- ZnSbAsO₄ (Pbam, orthorhombic): Meep, on r2SCAN+rVV10 with the gap of HSE06 polarization extinction ratio (PER) of the wire grid at 193 nm 31.9 dB, WGP transmittance at 193 nm 31 %
- AuAlSi₂As₄ (I-4, tetragonal), temperature: 300: r2SCAN lattice thermal conductivity κ_L in the c direction at room temperature from the phonon BTE with the r2SCAN functional 4.61 W m-1 K-1
- D022 TaPd₃ (I4/mmm, tetragonal): r2SCAN with the coupling to phonons Sommerfeld constant γ from r2SCAN 3.68 mJ/(mol K²)
- Sc2SiSe (I41/amd): r2SCAN+rVV10 bulk modulus 84 GPa
- Li₂TiMoO₆ (R3, rhombohedral): r2SCANh, of the electrons alone, at long wavelengths Δn 0.416, n 2.071
- Mg₄NiSi (Cmce, orthorhombic): r2SCAN total magnetic moment per atom 0.00 μB/atom
- PaCoSn (F-43m, cubic): r2SCAN bulk modulus 134 GPa
- MgTiRuSi (F-43m): r2SCAN modulus of rigidity (G) 69 GPa, elastic modulus 182 GPa
- Cu4AlSi (Amm2): r2SCAN crystallographic density D_x 7.12 g/cm^3, energy relative to the most stable decomposition products 40 meV/atom, cohesive energy (E_coh) 4.09 eV atom⁻¹, N(E_F) 0.15 per eV per atom
- SrMnO₃ (Pm-3m, cubic): r2SCAN+U modulus of rigidity (G) 129 GPa, elastic modulus 314 GPa
- CsHfZrN₃ (P3m1, trigonal), temperature: 300: Boltzmann equation in PET-MAD, on a structure that the potential relaxed and DFT didn't average κ_L at room temperature (MLIP, BTE) 7.83 W m-1 K-1, lattice thermal conductivity (LTC) along the highest-LTC direction, MLFF-based BTE, 300 K 9.81 W m-1 K-1, phonon thermal conductivity κ_ph in the direction where it is lowest, from the Boltzmann equation with an ML potential at room temperature 3.87 W m-1 K-1, MLIP-based Boltzmann-transport lattice thermal conductivity anisotropy (highest/lowest direction) at room temperature 2.53, orientation-averaged phonon thermal conductivity at room temperature excluding phonon-isotope scattering (BTE with MLIP force constants) 7.87 W m-1 K-1, coherence fraction κ_C/κ_L at room temperature (MLIP, BTE) 2.37 %
- TaNiIr (Pnma, orthorhombic), (210)-oriented surface, no spin: r2SCAN vacuum work function 4.86 eV